Simulation summary

1. α-cristobalite SiO2(101) with a single-silanol density of 4.9 nm⁻², band of the O-H stretch of weakly hydrogen-bonded OH bonded to Si (one mode per cell) at the reacting site before the step O-H* + SiH3(NiPr2) → O-SiH3* + HNiPr2, 1.6 nm² surface cell: DFT (PBEsol) (remark: not checked against measurements) out-of-plane IR intensity per cell 15 km/mol
2. amorphous InGaZnO4 generated with a cooling rate of 3 K/ps, O atom (bonded to 1 In, 1 Ga and 1 Zn; 3.84 Å from the defect) at interstitial H (charge +1; as a hydroxyl; nearest metals In at 2.5 Å, In at 2.7 Å, In at 2.7 Å, Zn at 2.7 Å and Ga at 2.7 Å): LAK on r²SCAN geometries (remark: such values missed their lab check; a learned potential made the glass) C_Q (e²qQ/h) of ¹⁷O 4.94 MHz
3. Hacac adsorbed on Ru(10-15), Hacac: acetylacetone (enol): rev-vdW-DF2 (remark: this method missed its lab check on binding energies) ΔG_ads (harmonic approximation, 200 °C, 10 Pa) -0.97 eV, ΔG_ads (harmonic approximation, 300 °C, 10 Pa) -0.68 eV, ΔG_ads (harmonic approximation, 400 °C, 10 Pa) -0.39 eV
4. Si(100)-(2×1) with one H on each dimer atom and adsorbed ZrCl4, not dissociated, surface concentration 0.85E14 cm-2: r²SCAN+rVV10 (remark: not checked against measurements) adsorption energy E_ads (negative = exothermic) -0.47 eV
5. monoclinic HfO2 in P2_1/c, No. 14, substitutional fluorine impurity at the oxygen site next to a missing oxygen atom (FO–VO), lowest-energy structure on the migration pathway: DFT (PBEsol) (remark: a rival form or path lies close; not checked against measurements) lowest principal elastic dipole moment at charge +1 and EF = Ev (positive sign: defect expands the lattice) -5.3 eV, middle eigenvalue of the elastic dipole tensor, charge state +1, EF at the valence band maximum (positive for lattice expansion) -2.1 eV, highest elastic dipole principal value for the defect with charge +1, Fermi level at the top of the valence band (expansion positive) 1.1 eV
6. Si2N2O on a Si(001) substrate, Si dangling bond (backed by three Si, a centre of the Pb family) near the interface, 0.8 Å into the Si from interface 1, total charge 0, reaction: Si-H → H in one of that atom's back bonds: HSE06 + transition-state theory with a kT/h prefactor (remark: one path at one site in one model; this method missed its lab check) log₁₀ of the forward reaction rate (s⁻¹) including zero-point energy at 125 °C -8.6, log₁₀ of the forward reaction rate (s⁻¹) including zero-point energy at 400 °C 0.4
7. surface reaction SiH3OC(CH3)(CHC(CH3)(O))_ads → acac_ads + SiH3_ads on Mo(110), acac: acetylacetonate: harmonic transition-state theory on rev-vdW-DF2 (remark: this method missed its lab check on barriers; a lower, chelated state may have been missed; it probably has a faster way to split) log10 of the forward rate constant in s⁻¹ at 200 °C 10.9, log10 of the forward rate constant in s⁻¹ at 300 °C 11.2, log10 of the forward rate constant in s⁻¹ at 400 °C 11.5